- Nb2 Pt1 Zr1 in Ama2, P = 3 GPa: DFT-r2SCAN density of states within about 0.2 eV of the Fermi energy 0.600 states/eV per atom
- Br6 Sc1 Ti1 in R-3: r2SCAN+D3(BJ) volume 27.3 Å³ per atom
- Lu6 S1 Te2 in C2/m: DFT-PBEsol density of states within about 0.2 eV of the Fermi energy 1.061 states/eV per atom
- Mg2CdZn2Se5 in I-4m2, +1.2% uniaxial strain along [100]: DFT-r2SCAN average electron effective mass 0.16 m0
- CdB2O4 in I4/m: DFT-HSE06 cell parameter a 6.053 Å, lattice constant c 4.049 Å, calculated density 4.434 g/cm3, mean distance to the closest neighbouring atom 1.584 Å, shortest bond length from B to its first coordination sphere 1.477 Å, largest B–ligand distance in the first coordination shell 1.477 Å
- In9 Ir2 Sr1 in P6/mmm: DFT-r2SCAN ΔH_f -0.34 eV/atom
- Nb5 Si8 Zr3 in Pm: DFT-PBEsol ΔH_f -0.77 eV/atom
- K1 Na1 Nb2 O6 in Pmm2: SCAN volume 13.0 Å³ per atom